Simulation summary

The (100) surface of RbTl2F7 (space group Cmmm) (10.3 Å film) was studied in PET-MAD-S 1.6 (machine-learned potential), where its surface energy equals 0.37 J/m².